With r²SCAN molecular dynamics, we obtain for one impact of a neutral 15 eV Ar atom on clean Cu(111) dosed with 9.1 Cl atoms per nm² (normal incidence, b(Cl) = 0.84 Å and b(Cu) = 0.17 Å, with Cl 1.6 Å above and Cu 0.4 Å below the top, Ts = 0 K) (remark: the total energy wasn't well conserved; the adsorbed layer starts crowded, so much of this may come from its strain's release; one trajectory, not a mean) an E_kin of the remaining atoms at the final time step (543 fs) of 3.26 eV, a potential energy change at the end of the simulation (543 fs) of 2.71 eV and a final energy loss to the surrounding solid through damping after 543 fs of 8.07 eV.
With r²SCAN molecular dynamics, we obtain for one impact of a neutral 50 eV Ar atom on chlorine-terminated Si0.5Ge0.5 (100) in the 2×1 reconstruction with singly capped dimer atoms (normal incidence, b(Cl) = 1.58 Å and b(Si) = 1.82 Å, with Cl 1.9 Å above and Si 2.5 Å below the top, Ts = 0 K) (remark: the slab is thin for this impact; one trajectory, not a mean) an E_kin of the remaining atoms at the final time step (574 fs) of 7.94 eV, a potential energy change at the end of the simulation (574 fs) of 22.68 eV and a final energy loss to the surrounding solid through damping after 574 fs of 19.52 eV.
With r²SCAN molecular dynamics, we obtain for one impact of a neutral 35 eV Ar atom on fluorinated monoclinic HfO2(-111), with 18.3 F per nm² (incident along the normal, aimed at a point 0.1 Å from the highest atom, which is F, on a line that passes 0.08 Å from F 1.8 Å above the top and 0.69 Å from Hf at the top, slab at 0 K) (remark: the total energy wasn't well conserved; one trajectory, not a mean) an E_kin of the remaining atoms at the final time step (532 fs) of 4.52 eV, a potential energy change at the end of the simulation (532 fs) of 12.66 eV and a final energy loss to the surrounding solid through damping after 532 fs of 13.97 eV.
Calculations on one impact of a neutral 50 eV Ar atom on mixed H/F-terminated Si(111) obtained by exchanging 5.2 H per nm² for F on the fully H-capped top Si atoms (at normal incidence onto a 0 K slab, aimed 0.1 Å from the highest Si, flight line 0.10 Å from H (height 1.5 Å above the top) and 0.10 Å from Si (at the top)) with r²SCAN molecular dynamics (remark: one trajectory, not a mean) yield an E_kin of the remaining atoms at the final time step (406 fs) of 2.04 eV, a potential energy change at the end of the simulation (406 fs) of 13.32 eV and a final energy loss to the surrounding solid through damping after 406 fs of 20.27 eV.